DFT results

r²SCAN run on epsilon-NNi3, (11-20) surface, 6.8 Å thin film finished: surface energy per unit area = 2.0 J/m^2
HSE06 run on BaPt2Sb2 [C2/m], (110) surface, 19.1 Å thin film (remark: doubtful: it includes the strain energy of another functional's geometry) finished: surface energy per unit area = 0.6 J/m^2
PBEsol run on Ag5F4Br [I4/m], (100) surface, 7.8 Å film (remark: doubtful: the cells may differ in a second way, such as a distortion that only some of them made, so their differences needn't come from the stated change) finished: surface energy per unit area = 0.3 J/m^2
HSE06 run on pyrite-type GeN2, (001) surface, 11.7 Å thin film finished: surface energy per unit area = 1.8 J/m^2
r2SCAN+SOC run on CuGeSiTi [P4/nmm], (100) surface, 10.8 Å thin film (remark: doubtful: it includes the strain energy of another functional's geometry) finished: surface energy per unit area = 2.0 J/m^2
HSE06 run on FeRhTa4 [P4/mcc], (101) surface, 5.9 Å thin film (remark: doubtful: it includes the strain energy of another functional's geometry) finished: surface energy per unit area = 2.8 J/m^2
HSE06 run on Hf2Ta3 [C2/m], (001) surface, 11.6 Å thin film (remark: doubtful: it includes the strain energy of another functional's geometry) finished: surface energy per unit area = 2.3 J/m^2
r²SCAN run on Bi2Br2MgMnS4 [C2/m], (010) surface, 7.8 Å thin film (remark: not the ground state) finished: surface energy per unit area = 0.4 J/m^2
HISS run on Mg6Pd5Sn [Immm], (001) surface, 13.3 Å thin film (remark: doubtful: it includes the strain energy of another functional's geometry) finished: surface energy per unit area = 1.2 J/m^2
PBEsol run on BaO [P63/mmc], (10-10) surface, 15.6 Å film finished: surface energy per unit area = 0.5 J/m^2
PBEsol run on AcSCl [F-43m], (110) surface, 17.2 Å film finished: surface energy per unit area = 0.5 J/m^2
BLYP run on GePt2Y [Pnma], (110) surface, 7.6 Å thin film (remark: doubtful: it includes the strain energy of another functional's geometry) finished: surface energy per unit area = 0.7 J/m^2
SOGGA run on BaCuZn2 [R-3m], (11-20) surface, 6.4 Å thin film (remark: doubtful: it includes the strain energy of another functional's geometry) finished: surface energy per unit area = 0.9 J/m^2
r2SCAN+SOC run on Al2GaRu3 [Cmmm], (010) surface, 19.0 Å thin film finished: surface energy per unit area = 2.5 J/m^2
r²SCAN run on C3GeSi3Sn [Amm2], (010) surface, 13.8 Å thin film finished: surface energy per unit area = 1.5 J/m^2
HSE06 run on Au2CoPdSn4 [C2/m], (010) surface, 6.2 Å thin film (remark: doubtful: it includes the strain energy of another functional's geometry) finished: surface energy per unit area = 1.0 J/m^2
PBEsol run on BaCaPt [P4/nmm], (100) surface, 11.8 Å thin film finished: surface energy per unit area = 0.5 J/m^2
HISS+SOC run on CoNb2 [I4/mcm], (101) surface, 5.7 Å thin film (remark: doubtful: it includes the strain energy of another functional's geometry) finished: surface energy per unit area = 2.9 J/m^2
WC run on MgTe3Zn2 [I-4m2], (100) surface, 4.4 Å thin film (remark: doubtful: it includes the strain energy of another functional's geometry) finished: surface energy per unit area = 0.3 J/m^2
LDA run on BNi2 [Fm-3m], (311) surface, 8.7 Å thin film (remark: doubtful: it includes the strain energy of another functional's geometry) finished: surface energy per unit area = 3.0 J/m^2
LDA run on Cd2Hg2MgS5 [I-4m2], (100) surface, 8.3 Å thin film (remark: doubtful: it includes the strain energy of another functional's geometry) finished: surface energy per unit area = 0.5 J/m^2
HISS run on MoCu4 [I4/mmm], (110) surface, 7.2 Å film (remark: doubtful: it includes the strain energy of another functional's geometry) finished: surface energy per unit area = 1.9 J/m^2
PET-OMAD-S (machine-learned potential) run on PdAu2In [I-4m2], (100) surface, 6.2 Å film finished: surface energy per unit area = 1.2 J/m^2
PBEsol run on Nb2VSi2 [P4/mbm], (101) surface, 12.4 Å film finished: surface energy per unit area = 2.7 J/m^2
r2SCAN+SOC run on BiCuF2S [Cmcm], (110) surface, 14.7 Å thin film (remark: doubtful: it includes the strain energy of another functional's geometry) finished: surface energy per unit area = 0.3 J/m^2
WC run on O2Pb [Pnma], (100) surface, 8.1 Å thin film finished: surface energy per unit area = 0.6 J/m^2
rev-vdW-DF2 run on Ga2MgPtSr [Imm2], (100) surface, 4.4 Å thin film (remark: doubtful: it includes the strain energy of another functional's geometry) finished: surface energy per unit area = 0.9 J/m^2
AM05 run on FeGe3La [I4mm], (100) surface, 6.5 Å thin film (remark: doubtful: it includes the strain energy of another functional's geometry) finished: surface energy per unit area = 1.3 J/m^2
EAM (force field) run on AlCuW [P3_112], (0001) surface, 10.6 Å thin film finished: surface energy per unit area = 1.5 J/m^2
PBEsol run on Au4Sc [I4/m], (001) surface, 4.0 Å thin film finished: surface energy per unit area = 1.5 J/m^2
LDA run on Y2Te3 [Fddd], (001) surface, 19.3 Å film (remark: doubtful: it includes the strain energy of another functional's geometry) finished: surface energy per unit area = 0.5 J/m^2
r²SCAN run on Ga4Se3Te3 [Cm], (010) surface, 8.1 Å film finished: surface energy per unit area = 0.3 J/m^2